Zn-doped GaAs (10^17.4 cm⁻³) grown at 400 °C with an anion share of 0.5; VASP (PBEsol with hybrid band edges) (remark: an upper limit); log₁₀ of the charge carried by compensating defects in e per cm³ 12